DFT results

## ordered AlP0.5As0.25Sb0.25 (Pmm2, #25)
DFT-PBEsol results
wavenumber of the lowest-lying optical phonon at the Brillouin zone centre (negative if imaginary): 67.21 cm⁻¹

## Ga2Mn3V3N2 (P-4m2, #115)
MACE-MPA-0 (machine-learned potential) results
wavenumber of the lowest-lying optical phonon at the Brillouin zone centre (negative if imaginary): 101.9 cm⁻¹

## GaP, +3% shear, axes [110] and [001]
PBE+D3(BJ) results
wavenumber of the lowest-lying optical phonon at the Brillouin zone centre (negative if imaginary): 355.5 cm⁻¹

## Co2AgPd (P2/m)
PET-OMat-S (machine-learned potential) results
wavenumber of the lowest-lying optical phonon at the Brillouin zone centre (negative if imaginary): -36.35 cm⁻¹

## Cu2Se (R-3m, #166), cell parameters taken from Cu2S
DFT-PBEsol results
wavenumber of the lowest-lying optical phonon at the Brillouin zone centre (negative if imaginary): -61.43 cm⁻¹

## ordered In0.5Al0.5Sb (P-4m2, #115)
PET-MAD-S 1.6 (machine-learned potential) results
wavenumber of the lowest-lying optical phonon at the Brillouin zone centre (negative if imaginary): 48.63 cm⁻¹

## cubic TiSrO3 (Pm-3m, #221), uniaxially strained by +2.4% along [111], zero transverse strain
DFT (LDA) results
wavenumber of the lowest-lying optical phonon at the Brillouin zone centre (negative if imaginary): -103.1 cm⁻¹
average electronic part of the relative permittivity: 6.440
measured: unstrained TiSrO3 (perovskite, Pm-3m): electronic permittivity = 5.2

## γ-Ge3N4
PET-MAD-S 1.6 (machine-learned potential) results
wavenumber of the lowest-lying optical phonon at the Brillouin zone centre (negative if imaginary): 153.0 cm⁻¹

## TiRuIrAl (P4mm), +1% uniaxial strain along [110]
DFT-PBE results
wavenumber of the lowest-lying optical phonon at the Brillouin zone centre (negative if imaginary): 134.4 cm⁻¹

## A15 Cr3Ge
DFT-PBEsol results
wavenumber of the lowest-lying optical phonon at the Brillouin zone centre (negative if imaginary): 159.6 cm⁻¹

## SnPbSSe (R3m, #160)
optB88-vdW results
wavenumber of the lowest-lying optical phonon at the Brillouin zone centre (negative if imaginary): 37.33 cm⁻¹

## wurtzite InSb (P63mc, #186), -1% equibiaxial strain in (0001)
DFT (LDA) results
wavenumber of the lowest-lying optical phonon at the Brillouin zone centre (negative if imaginary): 27.88 cm⁻¹

## SnGe4Si (P3m1), -1.5% biaxial strain in the (11-20) plane
DFT-PBE results
wavenumber of the lowest-lying optical phonon at the Brillouin zone centre (negative if imaginary): 43.61 cm⁻¹

## FeCo2Si6 (P-3m1)
SevenNet-l3i5 (machine-learned potential) results
wavenumber of the lowest-lying optical phonon at the Brillouin zone centre (negative if imaginary): 58.59 cm⁻¹

## ordered Cd0.5Zn0.5Te (P-4m2, #115)
DFT-PBEsol results
wavenumber of the lowest-lying optical phonon at the Brillouin zone centre (negative if imaginary): 44.62 cm⁻¹

## LaKO2 (R-3m, #166), (10-10) biaxial strain, ε∥ = +3.6%, ε⊥ = 0
DFT (LDA) results
wavenumber of the lowest-lying optical phonon at the Brillouin zone centre (negative if imaginary): 70.11 cm⁻¹

## Zr2ZnPbO6 (P4/mmm, #123)
DFT-PBEsol results
wavenumber of the lowest-lying optical phonon at the Brillouin zone centre (negative if imaginary): -268.2 cm⁻¹

## Ge3Si (P-6m2), -1.5% uniaxial strain along [0001]
DFT (r2SCAN) results
wavenumber of the lowest-lying optical phonon at the Brillouin zone centre (negative if imaginary): 49.79 cm⁻¹

## ordered Ga0.5Al0.5Sb (R3m, #160)
DFT (LDA) results
wavenumber of the lowest-lying optical phonon at the Brillouin zone centre (negative if imaginary): 46.69 cm⁻¹

## Al2AsSb (P3m1)
DFT (r2SCAN) results
wavenumber of the lowest-lying optical phonon at the Brillouin zone centre (negative if imaginary): 61.69 cm⁻¹

## CdHgZn2S4 (P3m1), +1.2% biaxial strain in the (0001) plane
Stillinger-Weber (force field) results
wavenumber of the lowest-lying optical phonon at the Brillouin zone centre (negative if imaginary): 46.67 cm⁻¹

## TiMoCN (R3m)
SevenNet-0 (machine-learned potential) results
wavenumber of the lowest-lying optical phonon at the Brillouin zone centre (negative if imaginary): 45.36 cm⁻¹

## GaBN2 (P-4m2)
DFT (r2SCAN) results
wavenumber of the lowest-lying optical phonon at the Brillouin zone centre (negative if imaginary): 341.4 cm⁻¹

## Zn2STe (P3m1)
DFT-PBEsol results
wavenumber of the lowest-lying optical phonon at the Brillouin zone centre (negative if imaginary): 47.88 cm⁻¹